- Al2GaInO6 (R3, #146), R3-ordered, unlike-pair fraction 62%: DFT-PBEsol energy per atom referenced to the R3-ordered phase with 25% unlike pairs 7.362 meV/atom